{"compound": "the reaction Al(C2H5)(EtCp)* → Al(C2H5)* + (EtCp)* on Al/Co-terminated CoAl(110)", "method": "harmonic transition-state theory on optB88-vdW//rev-vdW-DF2", "remark": "the same calculation in rev-vdW-DF2 missed its lab check on barriers; the saddle has no imaginary mode on a rigid slab", "log10 of the reverse rate coefficient in s⁻¹ per surface site at 300 °C, for unit coverages of the reacting species": 7.5}
{"compound": "the reaction SiHOC(CH3)(CHC(CH3)(O))* → acac* + SiH* on Rh(211)", "system": "acac: acetylacetonate", "method": "harmonic transition-state theory on optB88-vdW//rev-vdW-DF2", "remark": "the same calculation in rev-vdW-DF2 missed its lab check on barriers", "log10 of the reverse rate coefficient in s⁻¹ per surface site at 300 °C, for unit coverages of the reacting species": 6.9}
{"compound": "the reaction SiH2I2* → SiH2I* + I* on Si-terminated C54-TiSi2(111)", "method": "harmonic transition-state theory on r²SCAN+rVV10//rev-vdW-DF2", "remark": "the same calculation in rev-vdW-DF2 missed its lab check on barriers; it probably has a faster way to split", "log10 of the reverse rate coefficient in s⁻¹ per surface site at 300 °C, for unit coverages of the reacting species": 0.9, "base-10 logarithm of the reactive sticking coefficient at 300 °C": -3.6}
{"compound": "SiI₂N(C(CH₃)(NCH(CH₃)₂))(CH(CH₃)₂)* → iPr-amd* + SiI₂* on the Ni-terminated δ-Ni₂Si(100) surface (axes b < a < c)", "system": "iPr-amd: N,N'-diisopropylacetamidinate", "method": "harmonic transition-state theory on RPBE//rev-vdW-DF2", "remark": "a bond is so stretched that an adsorbate may be little more than its pieces", "log10 of the reverse rate coefficient in s⁻¹ per surface site at 300 °C, for unit coverages of the reacting species": 2.0}
{"compound": "reaction O2* → 2 O* on Al-terminated RuAl(100) precovered with 16.7 O per nm²", "system": "1.07 nm² cell", "method": "harmonic transition-state theory on rev-vdW-DF2", "remark": "this method missed its lab check on clean surfaces' barriers; the surface itself rearranges; the layer rearranges into a lower form than its reference; the layer has a lower arrangement that the search missed; the barrier may be too high, as the path starts above the reactants' lowest state; counts from the reactant's rearranged layer; the top may be too high, as its layer is in a higher form than the reactant's; no saddle was found on the path", "log10 of the reverse rate coefficient in s⁻¹ per surface site at 300 °C, for unit coverages of the reacting species": -59.0}
{"compound": "surface reaction CNH₂* → CNH* + H* on the Si-terminated PtSi(011) surface (axes b < a < c)", "method": "harmonic transition-state theory on rev-vdW-DF2", "remark": "this method missed its lab check on barriers", "log10 of the reverse rate coefficient in s⁻¹ per surface site at 300 °C, for unit coverages of the reacting species": 4.1}
{"compound": "reaction Si2* → 2 Si* on Ni/Si-terminated NiSi(111)", "method": "harmonic transition-state theory on RPBE//rev-vdW-DF2", "remark": "the barrier may be far too high, as the path may not begin at the reactant's lowest pose", "log10 of the reverse rate coefficient in s⁻¹ per surface site at 300 °C, for unit coverages of the reacting species": 2.4}
{"compound": "Langmuir–Hinshelwood step Ti(C₂H₅)Br₃* + H* → TiBr₃* + C₂H₆* on the Al-terminated (110) face of γ-TiAl", "method": "harmonic transition-state theory on RPBE//rev-vdW-DF2", "remark": "may include the slab's own magnetism; a much lower path may exist", "log10 of the reverse rate coefficient in s⁻¹ per surface site at 300 °C, for unit coverages of the reacting species": -2.5}
{"compound": "dissociation of adsorbed AlH(N(CH₃)₃) into adsorbed AlH and adsorbed N(CH₃)₃ on Pt(111)", "method": "harmonic transition-state theory on r²SCAN+rVV10//rev-vdW-DF2", "remark": "the same calculation in rev-vdW-DF2 missed its lab check on barriers", "log10 of the reverse rate coefficient in s⁻¹ per surface site at 300 °C, for unit coverages of the reacting species": 4.6}
{"compound": "SiCl₂(CH₃)₂(ads) → SiCl₂CH₃(ads) + CH₃(ads) on Ir(111)", "method": "harmonic transition-state theory on RPBE//rev-vdW-DF2", "remark": "a lower path, on which other bonds change too, may exist; further bonds break past the saddle", "log10 of the reverse rate coefficient in s⁻¹ per surface site at 300 °C, for unit coverages of the reacting species": -7.5, "base-10 logarithm of the reactive sticking coefficient at 300 °C": -22.1}
{"compound": "BH₃(ads) → BH₂(ads) + H(ads) on Mo(110) at an O precoverage of 8.0 nm⁻²", "system": "1.12 nm² cell", "method": "harmonic transition-state theory on rev-vdW-DF2", "remark": "this method missed its lab check on clean surfaces' barriers", "log10 of the reverse rate coefficient in s⁻¹ per surface site at 300 °C, for unit coverages of the reacting species": 9.0}
{"compound": "surface reaction SiCl₃CH₂CHCH₂* → SiCl₂CH₂CHCH₂* + Cl* on the Si-terminated MnP-type RhSi(011) surface (axes b < a < c)", "method": "harmonic transition-state theory on RPBE//rev-vdW-DF2", "log10 of the reverse rate coefficient in s⁻¹ per surface site at 300 °C, for unit coverages of the reacting species": -4.4, "base-10 logarithm of the reactive sticking coefficient at 300 °C": -17.5}